compound & space group & method & crystal density [g/cm3] & E$_{compound}$ − E$_{competing}$ phases [meV atom⁻¹] & atomisation energy per atom [eV atom⁻¹] \\
\hline
La$_2$TeO$_6$ & No. 225 & DFT (PBE) & 6.79 & 209 & 5.58 \\